When neutral interstitial bromine in Ba4PtPdBr2 (space group P2/m, no. 10) (32-site supercell) is calculated with HSE06, the density of states within about 0.4 eV of the Fermi level is 0.458 states/eV per atom.